First-principles data

a-InGaZnO4 (cooling rate 270 K/ps), O atom (bonded to 2 In, 1 Ga and 1 Zn; 3.00 Å from the defect) at interstitial H (charge +1; as a hydroxyl; nearest metals Zn at 2.6 Å, Ga at 2.7 Å, In at 2.7 Å, Zn at 2.7 Å and Zn at 2.8 Å)
functional: DFT (r2SCAN)
remark: such values missed their lab check; a learned potential made the glass
C_Q(¹⁷O): -2.56 MHz
quadrupole asymmetry parameter η: 0.63